DFT results

## Au on Pd(100) (strain −2%, substrate temperature 273 K, deposition rate 0.0014 ML/s)
DFT (PBE) results
on-terrace diffusion activation energy Ea: 0.553 eV
Ea for step descent: 0.483 eV

## Pd on Pd(100), at 370 K and 0.02 ML/s
VASP (PBE) results
on-terrace diffusion activation energy Ea: 0.737 eV
Ea for step descent: 0.901 eV
log₁₀(N_isl/cm⁻²): 12.73
bare seed fraction at 1 ML: 31.0 %
fraction exchanged into the seed: 0.0 %